We ran r2SCAN meta-GGA on Y<sub>3</sub>ScO<sub>6</sub> (R-3, #148) and found that its formation energy is -3.87 eV atom⁻¹.
When Ba<sub>7</sub>BeGe<sub>8</sub>O<sub>24</sub> (P1, #1) is calculated with HSE06 hybrid DFT, the formation energy is -2.31 eV atom⁻¹.
When Sr5Ga6O14 (Cmc21) is calculated with r2SCAN meta-GGA, the formation energy is -2.56 eV atom⁻¹.
We ran r2SCAN meta-GGA on ScAg<sub>2</sub>Ga (Fm-3m, #225) and found that its formation energy is -0.29 eV atom⁻¹.
We ran r2SCAN meta-GGA on MnBO<sub>3</sub> (C2/c, #15) and found that its formation energy is -2.32 eV atom⁻¹.
When GaCrTeO<sub>6</sub> (P4<sub>2</sub>nm, #102) is calculated with r²SCAN+rVV10, the formation energy is -1.85 eV atom⁻¹.
When La<sub>3</sub>VO<sub>6</sub> (Cmc2<sub>1</sub>, #36) is calculated with r²SCAN+U+rVV10, the formation energy is -3.44 eV atom⁻¹.
We ran r2SCAN meta-GGA on BaPr2ZnS5 (I4/mcm) and found that its formation energy is -2.10 eV atom⁻¹.